Computed values

Within HSE06 + transition-state theory with a kT/h prefactor, a dangling bond of Si3≡C• type near the SiO2 interface with both polar faces of 4H-SiC (model 4) (0.8 Å into the 4H-SiC from interface 2, the C face, (000-1), of 4H-SiC against SiO2, total charge 0, reaction: C• + H2 → C-H + H) (remark: one path at one site in one model; the products have a lower arrangement; this method missed its lab check) is found to have a log10 of the zero-point-corrected reverse rate per second (at 125 °C) of 7.7 and a log10 of the zero-point-corrected reverse rate per second (at 400 °C) of 10.1.
the F_O defect in a-In-Ga-Zn-O with a cation ratio of In:Ga:Zn = 2:3:1 (on O site, pre-defect bond distances to Ga/In/In = 1.83/2.01/2.33 Å, EC − EF = 0, w.r.t. ½F2 and ½O2) was studied in r2SCAN (remark: a learned potential made the glass; not checked against measurements; one site in one model; the ion has left its site, so it's more like an interstitial near a neutral vacancy), where its formation energy (charge -1) equals -0.54 eV.
Within LAK on r²SCAN geometries, an O atom (bonded to 1 In and 2 Ga; 2.70 Å from the defect) at interstitial H (charge -1; as H on metal; nearest metals Ga at 1.6 Å, Ga at 2.1 Å, Zn at 2.9 Å, Ga at 3.2 Å and Ga at 3.2 Å) in amorphous multicomponent oxide with In, Ga and Zn cations in a mole ratio of 2:1:2 (remark: such values missed their lab check; a learned potential made the glass; usually not the lowest form at this charge) is found to have a quadrupole coupling C_Q of ¹⁷O of 5.44 MHz.
copper interstitial in amorphous Pd80Si20 (starting positions at the largest voids, after relaxation, mean over sites) was studied in r2SCAN (remark: a learned potential made the glass), where its Bader charge of Cu (at the easiest hop's saddle) equals 0.20 e, its Bader volume of Cu (at the easiest hop's saddle) equals 11.6 Å³, its magnetic moment of Cu (at the easiest hop's saddle) equals 0.0 μB and its distance from Cu to its nearest atom (at the easiest hop's saddle) equals 2.43 Å.
Within harmonic transition-state theory on r²SCAN+rVV10//rev-vdW-DF2, the Mo(C6H6)(CO)* fragmentation step giving Mo(CO)* + C6H6* on an Mo(110) slab (remark: the same calculation in rev-vdW-DF2 missed its lab check on barriers; close to its periodic image, so may depend on the cell's size) is found to have a log10 of the forward rate constant in s⁻¹ (200 °C) of 4.0, a log10 of the forward rate constant in s⁻¹ (300 °C) of 5.6, a log10 of the forward rate constant in s⁻¹ (400 °C) of 6.8 and a log10 of the backward rate constant in s⁻¹ (300 °C, per site at unit coverages) of 9.6.
Within r²SCAN+rVV10, Al,Ga-codoped t-Hf0.5Zr0.5O2 (P42/nmc) with 3.12% Al and 3.12% Ga on the cation sublattice and 1.56% of O sites vacant for charge compensation (σ = 0, single SQS configuration, Hf15Zr15AlGaO63) (remark: not checked against measurements) is found to have a shortest edge of the pseudocubic cell of 5.054 Å, a middle edge of the pseudocubic cell of 5.057 Å and a longest edge of the pseudocubic cell of 5.184 Å.
Within HSE06, an O self-interstitial complexed with a H interstitial defect in low quartz (silicon(IV) oxide) (lowest formation energy configuration for each q) (remark: not checked against measurements) is found to have a transition level above valence band (0/-1) of 2.77 eV, a pressure coefficient of the transition level's height above the valence band (0/-1) of -4 meV/GPa and a pressure coefficient of the transition level's depth below the conduction band (0/-1) of 109 meV/GPa.
Within DD-PBE0 on r²SCAN geometries, an interstitial Cu in fluorinated silica glass (SiOF) containing 7% F (q = 0, mean over supercells) (remark: not checked against measurements; the glass is a bond-switching model) is found to have a barrier to migrate 10 Å from its lowest site of 0.39 eV.